Simulation summary

1. beta-cristobalite SiO2 (I-42d), V substituting for Si, 1 in 16: DFT (r2SCAN) net spin magnetic moment per cell 1 μ_B, highest spin magnetic moment among all atomic sites 0.804 μ_B
2. CoPO4 (Pnma), As substituting for P, 25% As: mBEEF (remark: not the ground state) net spin magnetic moment per cell 16 μ_B, highest spin magnetic moment among all atomic sites 3.059 μ_B
3. tetragonal Cu₂InFeSe₄ (I4̄2m), silver-on-copper substitution (Ag(Cu)), substituted fraction x = 1/8: hybrid DFT (HSE06) net spin magnetic moment per cell 19.99 μ_B, highest spin magnetic moment among all atomic sites 3.817 μ_B
4. WMo3S6Se2 (Imm2), neutral H interstitial, 24-atom cell: rVV10 (remark: doubtful) net spin magnetic moment per cell 0.082 μ_B, highest spin magnetic moment among all atomic sites 0.018 μ_B
5. tetragonal TiMnAl₂ (P4/mmm), neutral titanium vacancy (V(Ti)), calculated in a cell of 32 atoms: DFT (PBEsol) (remark: doubtful) net spin magnetic moment per cell 19.05 μ_B
6. alpha-Ga2O3 (R-3c), Cu substituting for Ga, 1 in 16: r2SCAN+rVV10 net spin magnetic moment per cell 2 μ_B, highest spin magnetic moment among all atomic sites 1.031 μ_B
7. L12 Ni₃Fe, germanium-on-nickel substitution (Ge(Ni)), substituted fraction x = 1/24: DFT (r2SCAN) (remark: doubtful) net spin magnetic moment per cell 40.99 μ_B
8. trigonal BaRhO₆I (P312), neutral interstitial rhodium (Rhᵢ), calculated in a cell of 27 atoms: DFT (PBEsol) net spin magnetic moment per cell 1 μ_B, highest spin magnetic moment among all atomic sites 0.306 μ_B
9. WSTe, In substituting for W (6-fold site) in a sheet, 1 in 12: DFT (r2SCAN) net spin magnetic moment per cell 1 μ_B, highest spin magnetic moment among all atomic sites 0.214 μ_B
10. rhombohedral Ga₄BP₅ (R3m), neutral boron vacancy (V(B)), calculated in a cell of 40 atoms: DFT-LDA (remark: doubtful: the moment doesn't fit the electron count, so bands are partly filled on this k-mesh) net spin magnetic moment per cell 0.556 μ_B, highest spin magnetic moment among all atomic sites 0.052 μ_B
11. α-PbO2-type titanium(IV) oxide, indium-on-titanium substitution (In(Ti)), substituted fraction x = 1/16: r2SCAN+D3(BJ) net spin magnetic moment per cell 0.907 μ_B, highest spin magnetic moment among all atomic sites 0.090 μ_B
12. monoclinic YPS (Y₂Si₂O₇) (P2₁/m), niobium-on-silicon substitution (Nb(Si)) (site 2 of 2), substituted fraction x = 1/8: DFT (r2SCAN) net spin magnetic moment per cell 1 μ_B, highest spin magnetic moment among all atomic sites 0.347 μ_B